First-principles data

At the PBEsol + dilute-defect thermodynamics level, tetragonal hafnium silicide (Hf2Si) in I4/mcm (0.2 at% Si above stoichiometry) (remark: the same calculation in r2SCAN missed its lab check on diffusion in compounds; a lower path may exist) shows an effective activation energy at 300 °C of diffusion by the Hf interstitial, formation plus migration (along c) of 8.46 eV.